Compound & Symmetry & Theory & Result \\
\hline
ScAl3N4 & P3m1 & at 0 K, r2SCAN & largest clamped Pockels coefficient r 2.22 pm/V; largest clamped n³r over the permittivity along the field 2.10 pm/V; clamped n³r in the best direction 26.3 pm/V \\
Ba₆SrTh(BO₃)₆ & R3̄, rhombohedral & PBE0 & theoretical band gap 6.8 eV \\